DFT results

ZnAlSbTe in R3m (element: Zn) was studied in r²SCAN, harmonic, where its RMS displacement of Zn along one axis at 298 K (r2SCAN) equals 0.122 Å.